Relaxed structures from a DFT study of Fe on Ni's site at the antiphase boundary on (112) in NiAl (Pm-3m)

They can include metastable forms and reference structures, such as a clean host or a free molecule. Learned potentials proposed many of the starting structures, and made any amorphous part.

A guest at one site (Al84FeNi83, net moment 1.8 μB), relaxed in r2SCAN:
168
Lattice="8.1003 0 0 0 9.9208 0 -2.0251 -2.4997 24.6949" pbc="T T T"
Al 2.025 0.841 0.509
Al 6.075 0.836 0.503
Fe 2.025 3.317 0.511
Ni 6.075 3.318 0.513
Al 2.026 5.792 0.509
Al 6.076 5.798 0.514
Ni 2.025 8.278 0.513
Ni 6.075 8.278 0.513
Ni -0.009 1.655 1.684
Ni 4.059 1.655 1.684
Al 0.007 4.141 1.678
Al 4.043 4.142 1.677
Ni -0.004 6.631 1.682
Ni 4.055 6.631 1.682
Al 0.001 9.103 1.679
Al 4.05 9.103 1.679
Ni 6.075 0.029 2.837
Al 2.025 2.49 2.843
Ni 6.076 4.965 2.843
Al 2.025 7.45 2.849
Ni 2.025 0.002 2.858
Al 6.076 2.494 2.851
Ni 2.025 4.977 2.863
Al 6.076 7.455 2.85
Al 0 0.834 4.022
Al 4.051 0.834 4.022
Ni -0.004 3.311 4.023
Ni 4.055 3.311 4.023
Al -0.004 5.796 4.02
Al 4.055 5.796 4.02
Ni -0.001 8.272 4.015
Ni 4.052 8.272 4.015
Ni 2.026 1.667 5.184
Ni 6.076 1.67 5.194
Al 2.025 4.143 5.188
Al 6.076 4.15 5.186
Ni 2.026 6.612 5.181
Ni 6.076 6.631 5.189
Al 2.025 9.103 5.187
Al 6.076 9.111 5.182
Ni 0.001 0.016 6.36
Ni 4.05 0.016 6.36
Al 0.001 2.489 6.367
Al 4.049 2.489 6.367
Ni 0 4.977 6.361
Ni 4.051 4.978 6.361
Al 0.002 7.451 6.363
Al 4.049 7.451 6.362
Al 2.025 0.843 7.527
Al 6.075 0.845 7.527
Ni 2.025 3.327 7.512
Ni 6.076 3.33 7.508
Al 2.025 5.804 7.526
Al 6.075 5.807 7.525
Ni 2.025 8.286 7.511
Ni 6.076 8.29 7.509
Al 0.001 -0.843 8.703
Al 4.049 -0.843 8.703
Ni 0.001 1.647 8.734
Ni 4.049 1.647 8.734
Al 0.001 4.117 8.703
Al 4.05 4.117 8.703
Ni 0.002 6.609 8.732
Ni 4.049 6.609 8.731
Ni 2.025 0.048 9.821
Ni 6.075 0.044 9.814
Al 2.025 2.559 9.842
Al 6.075 2.558 9.839
Ni 2.025 5.007 9.816
Ni 6.076 5.005 9.811
Al 2.025 7.52 9.842
Al 6.076 7.518 9.839
Al -0.002 0.668 10.991
Al 4.053 0.668 10.991
Al -0.001 5.629 10.989
Al 4.052 5.629 10.989
Ni -0.001 3.137 11.107
Ni 4.051 3.137 11.107
Ni -0.001 8.098 11.107
Ni 4.051 8.098 11.106
Ni 2.025 -0.659 12.273
Ni 6.074 -0.653 12.271
Ni 2.025 4.303 12.271
Ni 6.075 4.308 12.268
Al 2.025 1.811 12.387
Al 6.075 1.816 12.387
Al 2.025 6.772 12.387
Al 6.075 6.776 12.387
Al 0 -0.076 13.537
Al 4.05 -0.075 13.538
Al -0.001 4.885 13.535
Al 4.05 4.885 13.536
Ni 0 2.437 13.563
Ni 4.049 2.437 13.562
Ni 0 7.397 13.563
Ni 4.049 7.399 13.563
Ni 2.025 0.834 14.646
Ni 6.075 0.834 14.645
Ni 2.025 5.793 14.645
Ni 6.075 5.794 14.644
Al 2.025 3.325 14.674
Al 6.074 3.326 14.673
Al 2.025 8.285 14.675
Al 6.075 8.286 14.675
Ni 0 -0.847 15.867
Ni 4.05 -0.847 15.868
Al 0 1.635 15.851
Al 4.05 1.636 15.851
Ni 0 4.111 15.863
Ni 4.05 4.114 15.866
Al 0 6.596 15.851
Al 4.05 6.597 15.851
Al 2.025 -0.01 17.013
Al 6.075 -0.01 17.012
Ni 2.024 2.465 17.015
Ni 6.075 2.465 17.016
Al 2.024 4.95 17.013
Al 6.076 4.951 17.013
Ni 2.024 7.423 17.017
Ni 6.076 7.424 17.018
Al 0 -1.666 18.193
Al 4.05 -1.668 18.192
Ni 0 0.814 18.185
Ni 4.05 0.813 18.188
Al 0 3.295 18.193
Al 4.05 3.295 18.191
Ni -0.001 5.776 18.186
Ni 4.049 5.774 18.187
Ni 2.025 -0.83 19.362
Ni 6.074 -0.83 19.362
Al 2.024 1.648 19.354
Al 6.076 1.648 19.354
Ni 2.024 4.132 19.363
Ni 6.075 4.132 19.363
Al 2.023 6.607 19.358
Al 6.076 6.607 19.358
Al 0 -0.003 20.525
Al 4.05 -0.01 20.526
Ni 0 2.471 20.533
Ni 4.05 2.47 20.522
Al 0 4.958 20.526
Al 4.05 4.95 20.531
Ni 0 7.448 20.536
Ni 4.05 7.429 20.527
Al 2.03 -1.662 21.698
Al 6.07 -1.662 21.698
Ni 2.029 0.819 21.688
Ni 6.071 0.819 21.689
Al 2.026 3.299 21.695
Al 6.075 3.299 21.695
Ni 2.026 5.779 21.697
Ni 6.073 5.779 21.697
Ni 0 -0.845 22.851
Ni 4.051 -0.833 22.871
Al 0 1.642 22.872
Al 4.05 1.638 22.864
Ni 0 4.13 22.857
Ni 4.05 4.103 22.877
Al 0 6.602 22.867
Al 4.05 6.598 22.865
Al 2.019 -0.009 24.037
Al 6.082 -0.009 24.037
Ni 2.034 2.477 24.03
Ni 6.067 2.477 24.03
Al 6.076 4.95 24.036
Al 2.025 4.95 24.036
Ni 2.03 7.421 24.032
Ni 6.07 7.421 24.032

A guest at one site (Al84FeNi83, net moment 2.6 μB), relaxed in r2SCAN:
168
Lattice="8.1003 0 0 0 9.9208 0 -2.0251 -2.4997 24.6949" pbc="T T T"
Al 2.025 0.835 0.507
Al 6.075 0.834 0.508
Ni 2.025 3.316 0.512
Ni 6.075 3.315 0.51
Al 2.025 5.795 0.507
Al 6.075 5.795 0.508
Ni 2.025 8.275 0.511
Ni 6.075 8.275 0.512
Ni 0 1.658 1.675
Ni 4.051 1.655 1.678
Al 0 4.138 1.676
Al 4.05 4.137 1.678
Ni 0 6.617 1.675
Ni 4.05 6.617 1.677
Al 0.001 9.098 1.676
Al 4.05 9.097 1.678
Ni 2.025 0.002 2.847
Ni 6.076 0.002 2.847
Al 2.026 2.482 2.844
Al 6.075 2.481 2.844
Ni 2.025 4.963 2.846
Ni 6.076 4.963 2.846
Al 2.025 7.442 2.845
Al 6.076 7.441 2.846
Al 0.001 0.828 4.013
Al 4.051 0.823 4.016
Ni 0 3.304 4.008
Ni 4.051 3.299 4.012
Al 0 5.788 4.015
Al 4.051 5.784 4.016
Ni 0.001 8.268 4.01
Ni 4.051 8.26 4.012
Ni 2.026 1.656 5.183
Ni 6.076 1.655 5.183
Al 2.026 4.136 5.178
Al 6.075 4.136 5.178
Ni 2.026 6.616 5.186
Ni 6.075 6.616 5.187
Al 2.026 9.096 5.18
Al 6.075 9.095 5.18
Ni 0.001 0.013 6.351
Ni 4.051 -0.003 6.357
Al 0.001 2.482 6.353
Al 4.051 2.472 6.36
Ni 0 4.967 6.353
Ni 4.051 4.958 6.357
Al 0.001 7.443 6.351
Al 4.05 7.432 6.363
Al 2.028 0.826 7.519
Al 6.073 0.825 7.519
Ni 2.028 3.311 7.499
Ni 6.074 3.311 7.5
Al 2.027 5.789 7.521
Al 6.074 5.788 7.522
Ni 2.025 8.269 7.504
Ni 6.076 8.269 7.504
Al 4.051 -0.869 8.697
Al 0 -0.85 8.691
Ni 0.001 1.634 8.703
Ni 4.051 1.623 8.733
Al 0.001 4.111 8.692
Al 4.051 4.095 8.7
Ni 0 6.614 8.703
Ni 4.051 6.575 8.742
Ni 2.019 0.017 9.811
Ni 6.082 0.015 9.811
Al 2.034 2.528 9.827
Al 6.068 2.527 9.827
Ni 2.019 4.983 9.812
Ni 6.082 4.982 9.813
Al 2.025 7.499 9.837
Al 6.076 7.498 9.836
Al 4.05 0.629 10.98
Al 0 0.702 10.984
Al 4.05 5.596 10.99
Al 0 5.704 10.973
Ni 4.051 3.104 11.115
Ni 0 8.141 11.092
Ni 4.051 8.065 11.109
Fe -0.001 3.233 11.161
Ni 2.036 -0.661 12.28
Ni 6.063 -0.661 12.281
Ni 2.027 4.299 12.272
Ni 6.072 4.299 12.274
Al 2.061 1.801 12.395
Al 6.038 1.801 12.395
Al 2.043 6.776 12.397
Al 6.057 6.776 12.397
Al 0 -0.059 13.53
Ni -0.001 2.455 13.518
Al 0 4.918 13.536
Ni 0 7.416 13.547
Al 4.05 -0.053 13.55
Ni 4.05 2.461 13.599
Al 4.049 4.904 13.553
Ni 4.05 7.424 13.583
Ni 2.022 0.844 14.657
Ni 6.078 0.844 14.657
Al 2.017 3.339 14.679
Al 6.082 3.339 14.68
Ni 2.026 5.81 14.656
Ni 6.074 5.81 14.655
Al 2.021 8.299 14.682
Al 6.079 8.299 14.682
Al 0 1.66 15.847
Al 0 6.618 15.85
Ni 0 -0.819 15.865
Ni 4.05 -0.838 15.879
Al 4.05 1.645 15.866
Ni -0.001 4.137 15.87
Ni 4.049 4.122 15.878
Al 4.05 6.607 15.863
Al 2.024 0.004 17.02
Al 6.076 0.004 17.02
Ni 2.022 2.478 17.023
Ni 6.077 2.478 17.023
Al 2.023 4.965 17.019
Al 6.077 4.965 17.019
Ni 2.025 7.44 17.023
Ni 6.075 7.44 17.023
Al -0.001 -1.651 18.193
Al 4.05 -1.659 18.199
Ni -0.001 0.829 18.186
Ni 4.05 0.822 18.194
Al 0 3.309 18.195
Al 4.05 3.302 18.199
Ni -0.001 5.792 18.191
Ni 4.049 5.778 18.193
Ni 2.025 -0.823 19.365
Ni 6.074 -0.823 19.365
Al 2.024 1.654 19.361
Al 6.076 1.655 19.361
Ni 2.026 4.139 19.367
Ni 6.074 4.139 19.366
Al 2.025 6.615 19.361
Al 6.074 6.615 19.361
Al -0.001 0.001 20.529
Al 4.05 -0.002 20.532
Ni 0 2.481 20.527
Ni 4.05 2.477 20.53
Al 0 4.961 20.53
Al 4.05 4.958 20.533
Ni -0.001 7.439 20.525
Ni 4.05 7.438 20.531
Al 2.024 -1.657 21.699
Al 6.076 -1.657 21.699
Ni 2.025 0.823 21.699
Ni 6.075 0.824 21.7
Al 2.024 3.303 21.7
Al 6.075 3.303 21.699
Ni 2.026 5.784 21.7
Ni 6.074 5.784 21.699
Ni 0 -0.834 22.863
Ni 4.05 -0.834 22.867
Al 0 1.646 22.867
Al 4.05 1.646 22.869
Ni 0 4.126 22.864
Ni 4.05 4.125 22.865
Al 0 6.607 22.867
Al 4.05 6.606 22.869
Al 2.024 -0.01 24.036
Al 6.076 -0.01 24.035
Ni 2.025 2.471 24.036
Ni 6.075 2.47 24.035
Al 2.025 4.951 24.036
Al 6.075 4.951 24.035
Ni 2.025 7.431 24.036
Ni 6.075 7.431 24.036

A guest at one site (Al84FeNi83, net moment 2 μB), relaxed in r2SCAN:
168
Lattice="8.1003 0 0 0 9.9208 0 -2.0251 -2.4997 24.6949" pbc="T T T"
Al 2.025 0.835 0.508
Al 6.076 0.835 0.509
Ni 2.025 3.314 0.509
Ni 6.075 3.316 0.51
Al 2.025 5.795 0.508
Al 6.075 5.795 0.508
Ni 2.025 8.276 0.511
Ni 6.075 8.275 0.513
Ni 0.001 1.66 1.677
Ni 4.049 1.66 1.676
Al 0.001 4.14 1.678
Al 4.049 4.14 1.678
Ni 0.001 6.619 1.678
Ni 4.05 6.619 1.678
Al 0 9.1 1.677
Al 4.051 9.101 1.677
Ni 2.025 0.006 2.848
Al 2.025 2.485 2.849
Al 6.076 2.485 2.845
Ni 6.075 4.964 2.849
Al 2.026 7.446 2.846
Al 6.076 7.444 2.847
Ni 6.076 0.004 2.851
Ni 2.025 4.969 2.85
Al 0.001 0.832 4.015
Al 4.049 0.832 4.015
Ni 0 3.308 4.012
Ni 4.051 3.308 4.012
Al 0.001 5.791 4.019
Al 4.05 5.791 4.019
Ni -0.001 8.268 4.012
Ni 4.051 8.268 4.012
Ni 2.026 1.66 5.197
Ni 6.076 1.659 5.183
Al 2.026 4.145 5.181
Al 6.076 4.139 5.185
Ni 2.026 6.632 5.193
Ni 6.076 6.621 5.19
Al 2.025 9.105 5.179
Al 6.076 9.1 5.182
Ni 4.052 0.01 6.35
Ni 0 0.01 6.35
Al 0.001 2.485 6.358
Al 4.05 2.485 6.358
Ni -0.002 4.968 6.356
Ni 4.053 4.969 6.356
Al -0.003 7.444 6.361
Al 4.054 7.444 6.361
Al 2.026 0.835 7.538
Al 6.075 0.834 7.516
Ni 2.026 3.326 7.503
Ni 6.076 3.304 7.518
Al 2.025 5.796 7.523
Al 6.075 5.793 7.522
Ni 2.025 8.276 7.493
Ni 6.076 8.285 7.516
Al 0.014 -0.845 8.704
Al 4.037 -0.845 8.703
Ni -0.013 1.656 8.719
Ni 4.064 1.656 8.718
Al 0 4.114 8.701
Al 4.051 4.115 8.701
Ni -0.007 6.596 8.722
Ni 4.057 6.597 8.722
Ni 6.075 0.022 9.796
Al 2.026 2.545 9.831
Al 6.075 2.551 9.846
Ni 2.025 4.989 9.819
Ni 6.075 4.999 9.816
Al 2.025 7.488 9.826
Al 6.075 7.507 9.839
Fe 2.025 0.024 9.891
Al -0.038 0.684 10.993
Al 4.087 0.685 10.993
Al -0.003 5.639 10.989
Al 4.053 5.64 10.989
Ni -0.005 3.157 11.105
Ni 4.056 3.158 11.106
Ni 0.002 8.108 11.102
Ni 4.048 8.109 11.103
Ni 2.024 -0.658 12.278
Ni 6.075 -0.631 12.271
Ni 2.024 4.306 12.276
Ni 6.076 4.323 12.276
Al 2.025 1.804 12.371
Al 6.075 1.838 12.403
Al 2.025 6.781 12.388
Al 6.076 6.791 12.389
Al 0.001 -0.071 13.542
Al 4.048 -0.072 13.541
Al 0 4.89 13.539
Al 4.05 4.889 13.538
Ni 0.005 2.442 13.564
Ni 4.044 2.441 13.564
Ni 0 7.401 13.565
Ni 4.05 7.4 13.564
Ni 2.025 0.841 14.649
Ni 2.025 5.8 14.645
Ni 6.075 5.8 14.647
Ni 6.075 0.838 14.651
Al 2.025 3.328 14.672
Al 6.075 3.331 14.68
Al 2.025 8.29 14.68
Al 6.075 8.291 14.677
Ni -0.002 -0.841 15.872
Ni 4.051 -0.842 15.871
Al 0 1.642 15.854
Al 4.05 1.642 15.854
Ni 0 4.119 15.868
Ni 4.05 4.119 15.868
Al -0.001 6.602 15.853
Al 4.05 6.602 15.852
Al 2.025 -0.005 17.015
Al 6.075 -0.006 17.016
Ni 2.025 2.469 17.017
Ni 6.075 2.466 17.02
Al 2.025 4.955 17.014
Al 6.075 4.955 17.014
Ni 2.025 7.428 17.016
Ni 6.075 7.429 17.02
Al 0 -1.664 18.195
Al 4.049 -1.664 18.195
Ni -0.001 0.817 18.19
Ni 4.05 0.817 18.19
Al 0 3.297 18.194
Al 4.05 3.297 18.194
Ni -0.001 5.776 18.186
Ni 4.05 5.776 18.187
Ni 2.025 -0.827 19.364
Ni 6.075 -0.828 19.365
Al 2.025 1.649 19.358
Al 6.075 1.649 19.359
Ni 2.025 4.132 19.362
Ni 6.075 4.134 19.364
Al 2.025 6.609 19.358
Al 6.075 6.609 19.359
Al 0 -0.005 20.53
Al 4.05 -0.005 20.53
Ni 0 2.474 20.527
Ni 4.05 2.474 20.528
Al 0 4.955 20.529
Al 4.049 4.956 20.529
Ni 0 7.435 20.529
Ni 4.05 7.435 20.528
Al 2.025 -1.661 21.698
Al 6.075 -1.66 21.698
Ni 2.025 0.82 21.699
Ni 6.075 0.821 21.698
Al 2.025 3.3 21.697
Al 6.075 3.3 21.698
Ni 2.025 5.781 21.699
Ni 6.075 5.781 21.699
Ni 0 -0.837 22.864
Ni 4.05 -0.836 22.865
Al 0 1.644 22.867
Al 4.05 1.644 22.867
Ni 0 4.123 22.864
Ni 4.05 4.124 22.863
Al 0 6.604 22.868
Al 4.05 6.604 22.868
Al 2.025 -0.01 24.035
Al 6.075 -0.011 24.035
Ni 2.025 2.469 24.034
Ni 6.075 2.469 24.035
Al 6.075 4.95 24.036
Al 2.025 4.95 24.036
Ni 2.025 7.431 24.036
Ni 6.075 7.43 24.035

A guest at one site (Al84FeNi83, net moment 1.7 μB), relaxed in r2SCAN:
168
Lattice="8.1003 0 0 0 9.9208 0 -2.0251 -2.4997 24.6949" pbc="T T T"
Al 2.025 0.834 0.508
Al 6.075 0.834 0.508
Ni 2.024 3.316 0.51
Ni 6.076 3.316 0.51
Al 2.024 5.795 0.509
Al 6.076 5.795 0.509
Ni 2.024 8.274 0.512
Ni 6.076 8.274 0.513
Ni 0 1.658 1.675
Ni 4.051 1.656 1.678
Al 0 4.14 1.678
Al 4.05 4.138 1.677
Ni 0 6.62 1.678
Ni 4.05 6.617 1.679
Al 0 9.099 1.679
Al 4.05 9.097 1.677
Ni 2.026 0.004 2.847
Ni 6.075 0.003 2.847
Al 2.025 2.484 2.843
Al 6.077 2.484 2.843
Ni 2.025 4.965 2.849
Ni 6.076 4.965 2.849
Al 2.024 7.444 2.849
Al 6.077 7.443 2.849
Al 0 0.833 4.012
Al 4.05 0.824 4.015
Ni 0 3.304 4.018
Ni 4.051 3.301 4.007
Al 0 5.793 4.016
Al 4.05 5.784 4.022
Ni 0 8.283 4.025
Ni 4.051 8.26 4.012
Ni 2.031 1.657 5.177
Ni 6.07 1.657 5.177
Al 2.027 4.138 5.18
Al 6.075 4.138 5.18
Ni 2.027 6.618 5.188
Ni 6.075 6.618 5.188
Al 2.032 9.098 5.182
Al 6.069 9.098 5.182
Ni 0.001 -0.003 6.341
Ni 0.001 4.975 6.35
Ni 4.051 0.01 6.366
Al 0.001 2.479 6.361
Al 4.051 2.475 6.359
Ni 4.051 4.943 6.375
Al 0.001 7.439 6.361
Al 4.051 7.433 6.36
Al 2.019 0.831 7.526
Al 6.082 0.831 7.526
Ni 2.031 3.319 7.504
Ni 6.071 3.319 7.504
Al 2.025 5.791 7.525
Al 6.076 5.791 7.525
Ni 2.031 8.267 7.503
Ni 6.071 8.266 7.503
Al 4.051 -0.856 8.697
Al 0 -0.844 8.697
Fe 0 1.641 8.696
Ni 4.05 1.637 8.73
Al 0.001 4.103 8.703
Al 4.051 4.104 8.71
Ni 0 6.599 8.726
Ni 4.05 6.595 8.73
Ni 2.035 0.017 9.822
Ni 6.065 0.016 9.822
Al 2.009 2.539 9.834
Al 6.091 2.538 9.833
Ni 2.029 4.999 9.821
Ni 6.071 4.998 9.821
Al 2.023 7.502 9.835
Al 6.079 7.501 9.835
Al 0 0.677 10.967
Al 4.05 0.674 10.994
Al 0 5.631 10.988
Al 4.05 5.633 10.996
Ni 4.05 3.132 11.09
Ni 0 3.15 11.125
Ni 0 8.097 11.109
Ni 4.051 8.116 11.084
Ni 2.028 -0.648 12.282
Ni 6.073 -0.647 12.282
Ni 2.036 4.315 12.279
Ni 6.064 4.316 12.279
Al 2.021 1.824 12.393
Al 6.079 1.824 12.393
Al 2.023 6.784 12.39
Al 6.077 6.785 12.39
Al 0 -0.059 13.531
Al 4.05 -0.059 13.545
Al 0 4.894 13.536
Al 4.05 4.901 13.547
Ni 0 2.451 13.579
Ni 4.05 2.453 13.563
Ni 0 7.412 13.566
Ni 4.05 7.415 13.558
Ni 2.024 5.807 14.648
Ni 6.075 5.808 14.648
Ni 2.024 0.846 14.651
Ni 6.076 0.846 14.651
Al 2.026 3.338 14.68
Al 6.074 3.338 14.68
Al 2.025 8.298 14.677
Al 6.074 8.298 14.677
Ni 0 -0.837 15.867
Ni 4.05 -0.834 15.872
Al 0 1.645 15.858
Al 4.05 1.648 15.853
Ni 0 4.124 15.87
Ni 4.05 4.123 15.874
Al 0 6.607 15.853
Al 4.05 6.609 15.851
Al 2.024 -0.002 17.017
Al 6.075 -0.002 17.017
Ni 2.026 2.472 17.021
Ni 6.073 2.472 17.021
Al 2.025 4.959 17.016
Al 6.075 4.959 17.016
Ni 2.025 7.433 17.018
Ni 6.074 7.432 17.017
Al -0.001 -1.659 18.193
Al 4.05 -1.659 18.195
Ni -0.001 0.822 18.19
Ni 4.05 0.822 18.189
Al 0 3.301 18.195
Al 4.05 3.302 18.196
Ni -0.001 5.78 18.187
Ni 4.05 5.783 18.188
Ni 2.024 -0.824 19.365
Ni 6.075 -0.824 19.366
Al 2.025 1.652 19.36
Al 6.075 1.652 19.36
Ni 2.024 4.136 19.365
Ni 6.075 4.137 19.365
Al 2.024 6.613 19.358
Al 6.075 6.613 19.358
Al 0 -0.003 20.53
Al 4.05 -0.002 20.53
Ni 0 2.478 20.529
Ni 4.05 2.478 20.529
Al 0 4.959 20.529
Al 4.05 4.959 20.529
Ni 0 7.438 20.528
Ni 4.05 7.438 20.528
Al 2.025 -1.659 21.699
Al 6.075 -1.659 21.698
Ni 2.024 0.822 21.699
Ni 6.075 0.823 21.7
Al 2.025 3.302 21.699
Al 6.075 3.302 21.698
Ni 2.025 5.784 21.699
Ni 6.075 5.783 21.699
Ni 0 -0.835 22.865
Ni 4.05 -0.836 22.864
Al 0.001 1.645 22.868
Al 4.049 1.645 22.867
Ni 0 4.124 22.864
Ni 4.05 4.124 22.864
Al 0 6.605 22.868
Al 4.05 6.605 22.868
Al 2.025 -0.011 24.036
Al 6.075 -0.011 24.035
Ni 2.025 2.47 24.035
Ni 6.075 2.467 24.031
Al 2.025 4.95 24.036
Al 6.075 4.949 24.036
Ni 2.025 7.43 24.036
Ni 6.075 7.43 24.035

A guest at one site (Al84FeNi83, net moment 1.7 μB), relaxed in r2SCAN:
168
Lattice="8.1003 0 0 0 9.9208 0 -2.0251 -2.4997 24.6949" pbc="T T T"
Al 2.026 0.838 0.51
Al 6.075 0.838 0.509
Ni 2.016 3.311 0.518
Ni 6.083 3.311 0.518
Al 2.032 5.797 0.508
Al 6.068 5.797 0.508
Ni 2.02 8.288 0.516
Ni 6.08 8.288 0.517
Ni 0 1.682 1.666
Ni 4.05 1.655 1.685
Al 0 4.148 1.682
Al 4.05 4.145 1.674
Ni 0 6.619 1.672
Ni 4.05 6.631 1.692
Al 0 9.11 1.681
Al 4.05 9.105 1.679
Al 2.021 7.449 2.849
Al 6.08 7.449 2.848
Ni 2.024 0.009 2.852
Ni 6.077 0.01 2.852
Al 2.025 2.488 2.851
Al 6.076 2.488 2.851
Ni 2.021 4.969 2.86
Ni 6.08 4.969 2.86
Al 0 0.838 4.017
Al 4.05 0.83 4.022
Ni 0 3.314 4.018
Ni 4.051 3.312 4.006
Al 0 5.798 4.022
Al 4.05 5.791 4.023
Ni 0 8.275 4.013
Ni 4.051 8.257 4.004
Ni 2.026 1.665 5.191
Ni 6.075 1.665 5.19
Al 2.027 4.145 5.188
Al 6.074 4.145 5.188
Ni 2.025 6.627 5.192
Ni 6.076 6.627 5.192
Al 2.027 9.107 5.184
Al 6.074 9.107 5.184
Ni 0.001 0.018 6.359
Ni 4.051 0.016 6.361
Al 0 2.491 6.365
Al 4.051 2.49 6.363
Ni 0 4.979 6.359
Ni 4.051 4.977 6.362
Al 0 7.452 6.364
Al 4.051 7.451 6.363
Al 2.026 0.844 7.526
Al 6.075 0.844 7.526
Ni 2.026 3.326 7.512
Ni 6.075 3.326 7.512
Al 2.025 5.804 7.527
Al 6.076 5.805 7.527
Ni 2.026 8.288 7.51
Ni 6.075 8.289 7.509
Al 0 -0.844 8.702
Al 4.051 -0.844 8.703
Ni 0 1.647 8.732
Ni 4.05 1.649 8.735
Al 0 4.116 8.702
Al 4.051 4.116 8.703
Ni 0 6.608 8.731
Ni 4.05 6.608 8.732
Ni 2.025 0.044 9.815
Ni 6.076 0.044 9.814
Al 2.025 2.556 9.841
Al 6.076 2.557 9.841
Ni 2.025 5.003 9.814
Ni 6.075 5.004 9.815
Al 2.025 7.516 9.84
Al 6.076 7.517 9.84
Al 0 0.668 10.99
Al 4.051 0.667 10.991
Al 0 5.629 10.989
Al 4.05 5.628 10.989
Ni 0.001 3.137 11.107
Ni 4.05 3.136 11.107
Ni 0 8.097 11.106
Ni 4.05 8.097 11.106
Ni 2.025 -0.655 12.271
Ni 6.075 -0.655 12.27
Ni 2.025 4.305 12.27
Ni 6.075 4.305 12.269
Al 2.025 1.813 12.387
Al 6.075 1.813 12.388
Al 2.025 6.774 12.386
Al 6.075 6.774 12.387
Al 0 -0.075 13.537
Al 4.05 -0.075 13.537
Al -0.001 4.885 13.535
Al 4.05 4.885 13.536
Ni 0 2.437 13.562
Ni 4.05 2.438 13.563
Ni 0 7.398 13.563
Ni 4.05 7.398 13.562
Ni 2.025 0.834 14.645
Ni 6.075 0.834 14.646
Ni 2.025 5.792 14.642
Ni 6.075 5.794 14.645
Al 2.025 3.325 14.674
Al 6.075 3.325 14.675
Al 2.025 8.285 14.674
Al 6.075 8.286 14.675
Ni 0 -0.847 15.867
Ni 4.049 -0.847 15.867
Al 0 1.637 15.85
Al 4.05 1.637 15.85
Ni 0 4.115 15.865
Ni 4.049 4.115 15.865
Al 0.001 6.597 15.851
Al 4.049 6.597 15.851
Al 2.025 -0.01 17.014
Al 6.075 -0.011 17.013
Ni 2.025 2.464 17.015
Ni 6.075 2.463 17.018
Al 2.025 4.951 17.014
Al 6.075 4.951 17.012
Ni 2.025 7.426 17.016
Ni 6.075 7.424 17.018
Al 0.001 -1.665 18.193
Al 4.048 -1.665 18.193
Ni -0.001 0.814 18.185
Ni 4.05 0.815 18.185
Al 0.001 3.296 18.189
Al 4.049 3.296 18.189
Ni 0 5.776 18.187
Ni 4.049 5.776 18.186
Ni 2.025 -0.815 19.373
Ni 6.075 -0.833 19.363
Al 6.075 1.643 19.355
Al 2.025 1.651 19.354
Ni 2.025 4.13 19.37
Ni 6.075 4.128 19.359
Al 2.025 6.611 19.355
Al 6.075 6.604 19.36
Al -0.005 -0.008 20.528
Al 4.054 -0.007 20.528
Ni -0.004 2.472 20.517
Ni 4.054 2.472 20.517
Al -0.001 4.954 20.526
Al 4.05 4.954 20.526
Ni -0.002 7.432 20.525
Ni 4.051 7.432 20.525
Al 2.025 -1.663 21.697
Al 6.075 -1.668 21.696
Ni 2.025 0.811 21.685
Ni 6.075 0.823 21.705
Al 2.025 3.296 21.703
Al 6.075 3.293 21.695
Ni 2.025 5.786 21.691
Ni 6.075 5.759 21.711
Ni -0.005 -0.847 22.86
Ni 4.055 -0.846 22.86
Al 0.007 1.644 22.869
Al 4.043 1.645 22.869
Ni -0.008 4.13 22.859
Ni 4.059 4.13 22.859
Al 0 6.604 22.867
Al 4.05 6.604 22.867
Al 2.025 -0.004 24.035
Al 6.075 -0.01 24.03
Fe 2.025 2.471 24.036
Ni 6.075 2.471 24.036
Al 2.025 4.946 24.037
Al 6.075 4.952 24.042
Ni 2.025 7.431 24.036
Ni 6.075 7.431 24.036
